Computed values

## P substituting for S in an isolated 2H-MoS2 monolayer biaxially stretched by 2%
HSE06 results
remark: a lower bound, as the guest's own compounds aren't counted; not checked against measurements
formation energy for q = 0, Mo-rich, with μ_P set by black P: 0.49 eV
formation energy for q = 0, S-rich, with μ_P set by black P: 1.93 eV